First-principles data

LaAg2Zn (R-3m, No. 166), (11-20) face, 9.1 Å thick by r²SCAN -> D(E) averaged from about 0.2 eV below to about 0.2 eV above E_F 0.738 states/eV per atom